{"formula": "orthorhombic ZrNbFe₂As₂ (zirconium niobium iron arsenide)", "sg": "Pmn2₁", "xc": "MS0", "density of states within about 0.4 eV of the Fermi energy [states/eV per atom]": 0.624}
{"formula": "tetragonal Hf-Mn-Pd compound HfMnPd₁₄", "sg": "P4/mmm", "case": "Hf_Pd⁰ defect (site 2 of 5), 32-atom cell", "xc": "GGA-PBEsol", "remark": "doubtful: the average over energy may be far from the value at the Fermi level itself, and can even change the other way", "density of states within about 0.4 eV of the Fermi energy [states/eV per atom]": 0.935}
{"formula": "rhombohedral AgIn₃Sn₂S₈ (silver indium tin sulfide)", "sg": "R3m", "case": "Br_S defect (next to 1 Ag, 2 In and 1 Sn), 1 in 16", "xc": "HSE03", "remark": "doubtful: the average over energy may be far from the value at the Fermi level itself, and can even change the other way", "density of states within about 0.4 eV of the Fermi energy [states/eV per atom]": 0.056}
{"formula": "tetragonal UFe₂P₂ (uranium iron phosphide)", "sg": "P4/nmm", "case": "Mn_Fe defect (4-fold site), 12.5% Mn", "xc": "AM05", "remark": "doubtful: the average over energy may be far from the value at the Fermi level itself, and can even change the other way", "density of states within about 0.4 eV of the Fermi energy [states/eV per atom]": 1.298}